{"compound": "Ir2AgCuAl2", "space_group": "P4mm", "method": "PET-OMat-S (machine-learned potential)", "formation energy from the elements [eV per atom]": -0.36}
{"compound": "SnMoS2Se2", "space_group": "P-3m1", "method": "rev-vdW-DF2", "formation energy from the elements [eV per atom]": -0.42}
{"compound": "Cd5BeS2Te4", "space_group": "No. 156", "method": "PET-OMat-S (machine-learned potential)", "formation energy from the elements [eV per atom]": -0.47}
{"compound": "strontium palladium copper germanide SrPdCuGe2", "space_group": "No. 119", "method": "HSE06", "remark": "doubtful: it includes the strain energy of another functional's geometry", "formation energy from the elements [eV per atom]": -0.57}
{"compound": "Mn3Ga intermetallic", "space_group": "No. 25", "method": "PBEsol", "remark": "doubtful", "formation energy from the elements [eV per atom]": 0.00}
{"compound": "GeSe2", "space_group": "No. 164", "observed": "GeSe2 (phase not stated): formation enthalpy -93.2 kJ/mol (298.15 K)", "method": "optB88-vdW", "remark": "doubtful: it includes the strain energy of another functional's geometry", "formation energy from the elements [eV per atom]": -0.09}
{"compound": "Ti2PtNiSi2", "space_group": "R3m", "method": "WC", "remark": "doubtful: it includes the strain energy of another functional's geometry", "formation energy from the elements [eV per atom]": -0.87}
{"compound": "C4I2F6Te", "space_group": "C2/c", "method": "SevenNet-0+D3(BJ) (machine-learned potential)", "formation energy from the elements [eV per atom]": -0.73}
{"compound": "CrNi4Au3 intermetallic", "space_group": "No. 139", "method": "PET-OMat-S (machine-learned potential)", "formation energy from the elements [eV per atom]": 0.09}
{"compound": "cadmium indium oxide CdIn2O4", "space_group": "No. 160", "method": "LDA", "remark": "doubtful: it includes the strain energy of another functional's geometry", "formation energy from the elements [eV per atom]": -1.74}
{"compound": "Pb2Sr3Ba3SiGe3", "space_group": "No. 5", "method": "r2SCAN", "formation energy from the elements [eV per atom]": -0.67}
{"compound": "gold germanide Au5Ge", "space_group": "No. 155", "method": "r2SCAN", "formation energy from the elements [eV per atom]": 0.08}